Simulation summary

[r2SCAN+U fit to orders] LiCoF4 (P2_1/c, monoclinic): magnon bandwidth from energy mapping = 29 meV, θ_CW (fit to energies of magnetic configurations) = -223 K, magnon velocity v_m by energy-mapping analysis = 12.0 km/s, MFA antiferromagnetic transition temperature T_N by energy-mapping analysis = 221 K
[r2SCAN+rVV10 fit to orders] Tl2CrBr4 (Cmce, orthorhombic): magnon bandwidth from energy mapping = 185 meV, θ_CW (fit to energies of magnetic configurations) = 717 K
[r2SCAN+U fit to orders] CsFeF4 (P4/mmm, tetragonal): magnon bandwidth from energy mapping = 42 meV, θ_CW (fit to energies of magnetic configurations) = -424 K, magnon velocity v_m by energy-mapping analysis = 17.5 km/s; vs measured: CsFeF4 (α): Curie-Weiss temperature -390 K (high-temperature fit)
[r2SCAN+U fit to orders] LiNbO3-type lead nickelate: magnon bandwidth from energy mapping = 47 meV, θ_CW (fit to energies of magnetic configurations) = -188 K, magnon velocity v_m by energy-mapping analysis = 16.4 km/s, MFA antiferromagnetic transition temperature T_N by energy-mapping analysis = 181 K
[r2SCAN+U fit to orders] Fe2OF4 (P2/m, monoclinic): magnon bandwidth from energy mapping = 84 meV, θ_CW (fit to energies of magnetic configurations) = -901 K, magnon velocity v_m by energy-mapping analysis = 24.9 km/s, MFA antiferromagnetic transition temperature T_N by energy-mapping analysis = 808 K
[r2SCAN+U fit to orders] MnSO3 (manganese(II) sulfite) (R-3, rhombohedral): magnon bandwidth from energy mapping = 4 meV, θ_CW (fit to energies of magnetic configurations) = -45 K, magnon velocity v_m by energy-mapping analysis = 1.7 km/s, MFA antiferromagnetic transition temperature T_N by energy-mapping analysis = 44 K
[r2SCAN+U fit to orders] TlMnF4 (C2/c): magnon bandwidth from energy mapping = 18 meV, θ_CW (fit to energies of magnetic configurations) = 71 K, spin-wave stiffness constant from a fit to the energies of magnetic configurations = 11 meV Å²; vs measured: TlMnF4 (phase not stated): Curie-Weiss temperature -7 K (powder, magnetic susceptibility)
[r2SCAN+U+rVV10 fit to orders] CsMnCl4 (P4/mbm, tetragonal): magnon bandwidth from energy mapping = 146 meV, θ_CW (fit to energies of magnetic configurations) = 566 K